Calculated properties

Calculations on Chevrel-phase Mo6TbS8 with DFT (r2SCAN) yield a worst-axis ρ0λ of 96.9 ×10⁻¹⁶ Ω m².
With r2SCAN+rVV10, we obtain for RbTlHfSe3 [P21/m] a formation enthalpy of -1.3 eV atom⁻¹.
With DFT (r2SCAN), we obtain for GaIrZr4 [I422] an ωp of 2.98 eV, an RMS Fermi velocity of 3.15 ×10⁵ m/s, a ρ·λ of 18.8 ×10⁻¹⁶ Ω m², a plasma frequency along the direction where it is lowest of 1.78 eV, a maximum plasma energy ħω_p of 4.50 eV and a ρλ product along the best axis of 8.71 ×10⁻¹⁶ Ω m².
Calculations on Al3Ag4 [Immm] with DFT (r2SCAN) yield a volume of 16 A^3/atom.